| Formula | Symmetry | Case | Method | Remark | Result |
|---|---|---|---|---|---|
| zinc-blende GaAs | F-43m | +1.5% biaxial strain in the (111) plane | PBEsol | - | strain energy Es 4.844 meV atom⁻¹; half-trace of the in-plane stress tensor (compression negative) 2.221 GPa |
| NaYSe₂ | R3̄m, No. 166 | biaxially strained by -1.6% in the (0001) plane | PBE | - | strain energy Es 4.189 meV atom⁻¹; half-trace of the in-plane stress tensor (compression negative) -1.638 GPa |
| zinc blende CdS | - | biaxially strained by +0.75% in the (110) plane | MACE-MPA-0 (machine-learned potential) | - | strain energy Es 0.722 meV atom⁻¹; half-trace of the in-plane stress tensor (compression negative) 0.588 GPa |
| KTaO3 | Pm-3m | +2% biaxial strain in the (001) plane | LAK | - | strain energy Es 14.16 meV atom⁻¹; half-trace of the in-plane stress tensor (compression negative) 8.911 GPa |
| ordered Si₀.₅Ge₀.₅ | P3̄m1, No. 164 | biaxially strained by +2% in the (0001) plane | PET-OMat-S (machine-learned potential) | - | strain energy Es 9.602 meV atom⁻¹; half-trace of the in-plane stress tensor (compression negative) 3.360 GPa |
| MgZn₂O₃ | P3m1, No. 156 | under uniaxial strain of +1.5% in the [0001] direction, other dimensions fixed | SevenNet-0 (machine-learned potential) | - | strain energy Es 1.820 meV atom⁻¹; uniaxial stress σ (positive in tension) 3.131 GPa |
| InBN₂ | P4̄m2, No. 115 | +1% biaxial strain parallel to (110), zero out-of-plane strain | SevenNet-0 (machine-learned potential) | - | strain energy Es 2.492 meV atom⁻¹; half-trace of the in-plane stress tensor (compression negative) 3.811 GPa |
| L12 MgAg₃ | - | biaxially strained by -0.8% in the (001) plane | PBE | doubtful | strain energy Es 0.520 meV atom⁻¹ |